Calculated properties

formula; symmetry; system; method; remark; result
TaNiAs; Pnma; r2SCAN structure, axes b < a < c; PBEsol + Boltzmann transport with a constant mean free path; not checked against measurements; "relative resistivity change in a transverse magnetic field (orbital effect, averaged over three axes, B times mean free path of 100 T nm) 8.1 %; relative resistivity change in a transverse magnetic field (orbital effect, averaged over three axes, B times mean free path of 1000 T nm) 210 %; orbital Δρ∥/ρ0 averaged over three axes at Bℓ = 100 T·nm 4.2 %; orbital Δρ∥/ρ0 averaged over three axes at Bℓ = 1000 T·nm 51 %"
[TiF2(OH)2(H2O)2](aq) (distorted Oh, singlet) → [TiF2(OH)2(H2O)](aq) (TBP, singlet); -; atom balance closed with H2O(liq); PBE0-D3(BJ)/SMD//B3LYP-D4 with no outer waters; not checked against measurements; standard Gibbs energy change (ΔG°, 25 °C) 1.2 kJ mol⁻¹
(110)-oriented CuI surface; -; reaction Cu* + pyridine(g) → Cu(py)* (py = pyridine) at a top Cu atom (originally bonded to 3 I), simulation cell with a 1.52 nm² cross-section parallel to the surface; rev-vdW-DF2//r2SCAN+rVV10; "not checked against measurements; includes a rearrangement of the surface"; reaction energy for uptake of the ligand -0.94 eV
amorphous In2O3; -; "O atom (neighbours In at 2.15 Å (which has 6 O), In at 2.18 Å (5 O), In at 2.23 Å (4 O), In at 2.43 Å (5 O); 2.9 Å from the defect) at an O vacancy (charge +1; the missing O was bonded to 3 In; nearest metals In at 1.9 Å, In at 2.0 Å, In at 2.9 Å, In at 3.6 Å and In at 3.7 Å)"; LAK on r2SCAN geometries; "not checked against measurements; a learned potential made the glass; it may ionize in a larger cell; this form is never the stable one in HSE06"; "Fermi contact coupling A_iso of ¹⁷O -47.5 MHz; principal ¹⁷O HFCC (smallest in magnitude) -39.0 MHz; intermediate-magnitude principal component of the oxygen-17 hyperfine interaction -39.2 MHz; largest-magnitude ¹⁷O A-tensor principal component -64.4 MHz"
non-polar orthorhombic (Pbcn) HfO2 with Y on 6.25% of the cation sites and compensating vacancies on 1.56% of the O sites; -; stress-free, one quasi-random Hf30Y2O63 cell; r2SCAN+rVV10; not checked against measurements; ΔE relative to the polar Pca2_1 phase 89.4 meV per formula unit
a-InGaZnO4 model prepared by cooling at 270 K/ps; -; "Ga atom (bonded to 4 O; 3.41 Å from the defect) at an O vacancy (charge 0; the missing O was bonded to 1 In, 1 Ga and 2 Zn; nearest metals Ga at 1.7 Å, In at 1.8 Å, Zn at 2.5 Å, Zn at 2.6 Å and Ga at 3.4 Å)"; LAK on r2SCAN geometries; "such values missed their lab check; a learned potential made the glass"; gallium-71 quadrupolar coupling C_Q -9.7 MHz
gas-phase dissociative electron attachment e⁻ + Cu(dmap)2 → Cu(dmap) + dmap⁻; -; dmap: 1-dimethylamino-2-propoxo; B2GP-PLYP-D3(BJ)//ωB97X-D3(BJ); not checked against measurements; reaction threshold energy from thermochemistry at 0 K 1.44 eV
the reaction C2H5* → C2H4* + H* on Ni/Si-terminated NiSi(111); -; -; rev-vdW-DF2; this method missed its lab check; forward activation barrier from the adsorbed reactant 1.52 eV
loss of one Si atom from Si(SiH3) to give SiH3 in the gas phase; -; -; r2SCAN-D4//ωB97X-D3(BJ); not checked against measurements; bond dissociation energy (BDE) at 0 K 2.41 eV
C segregated to the coincidence interface between Mo(001) and TiN(001); -; minimum-energy interstitial site, 1 solute atom/0.79 nm², supercell matching 8:9 surface cells, rotation θ = 45°, ε(TiN) = -0.7%, -0.7%; r2SCAN; "not checked against measurements; an idealized interface, with no sites tried inside the TiN"; segregation energy from interstitial solution in bulk molybdenum (negative when the solute is bound) -2.23 eV
reaction CuCl* → Cu* + Cl* on Al-terminated θ-CuAl2(001) precovered with 4.1 CH3 per nm²; -; 1.46 nm² of surface per periodic cell; harmonic transition-state theory on optB88-vdW//rev-vdW-DF2; "the same calculation in rev-vdW-DF2 missed its lab check on clean surfaces' barriers; the surface itself rearranges; an adsorbed state may be short-lived; it may split as it lands; no saddle, as the path falls straight to the products"; "log10 of the forward rate constant in s⁻¹ at 200 °C 12.7; log10 of the forward rate constant in s⁻¹ at 300 °C 12.6; log10 of the forward rate constant in s⁻¹ at 400 °C 12.6"
gas-phase reaction Ir(MeCp)(cod) → Ir(cod) + MeCp; -; cod: 1,5-cyclooctadiene; ωB97M-V//PBE0-D3(BJ); not checked against measurements; ΔH_298K of reaction 476.9 kJ mol⁻¹
amorphous HfO2 with 6.7 OH/nm²; -; "reaction Hf(NMe2)4 → HfC8H24N4(H)* (in which the surface's O-H bond parts, with what it took from the surface in brackets; Hf(NMe2)4 = tetrakis(dimethylamido)hafnium) at a full inhibitor layer of 1,3-dimethylimidazol-2-ylidene (bound by IMe + H* → C5H9N2*; 0.8 per nm²), cell footprint 1.19 nm²"; r2SCAN+rVV10; "not checked against measurements; crowded by its periodic images; one patch of a glass that a learned potential made"; barrier height measured from the adsorbed state 0.82 eV
wurtzite AlN with Sc on 8.33% of the cation sites; -; (0001) film at -2% biaxial strain, one quasi-random Al44Sc4N48 cell; LDA; the same calculation in r2SCAN+rVV10 missed its lab check; "ε∞ perpendicular to c 4.65; high-frequency dielectric constant parallel to the c axis 4.91"
initially bare Si(100), with buckled dimers (p(2×2)), after adsorbing 13.5 H per nm²; -; removal of one surface atom as SiH3(g), 1.18 nm² cell; r2SCAN+rVV10; "not checked against measurements; a rebuilt layer, which a real surface needn't reach; an upper bound"; minimum removal energy over the sites sampled, any ligands coming from the surface 3.06 eV
a-InGaZnO (In:Ga:Zn = 3:1:1); -; O vacancy holding two H (charge +2); r2SCAN; "not checked against measurements; a learned potential made the glass; without the cell's charged background, about 0.2 eV higher per unit of positive charge; with the core hole its sign may differ"; "ΔBE(O 1s) (initial state, with defect minus without for the same atoms, mean over non-OH O at r ≤ 4 Å from the defect, 4-site average) 0.11 eV; minimum over 4 defect sites of the mean initial-state O 1s core-level binding-energy shift of non-hydroxyl O atoms within 4 Å of the defect, relative to the same atoms without the defect -0.04 eV; initial-state O 1s ⟨EB(with defect) − EB(without defect)⟩ over the same non-OH O atoms within 4 Å of the defect (maximum of 4 sites) 0.19 eV"